KCoO₂ (I4̄2d, tetragonal), element: Co | PBEsol+U+V (U and V by linear response) | energy gap at the PBEsol+U+V level 2.78 eV
FeVF₆ (P2₁/c, monoclinic), element: Fe | PBEsol+U+V (U and V by linear response) | energy gap at the PBEsol+U+V level 3.49 eV
LiFeAlF₆ (C2, monoclinic) | PBEsol+U+V (U and V by linear response) | energy gap at the PBEsol+U+V level 5.43 eV
TlFe(SO₄)₂ (C2/m, monoclinic) | PBEsol+U+V (U and V by linear response) | energy gap at the PBEsol+U+V level 2.94 eV
FeB₂O₃F₂ (Cm, monoclinic) | PBEsol+U+V (U and V by linear response) | energy gap at the PBEsol+U+V level 5.25 eV
Li₃MgCo₄O₈ (R3̄m, rhombohedral), element: Co | PBEsol+U+V (U and V by linear response) | energy gap at the PBEsol+U+V level 2.75 eV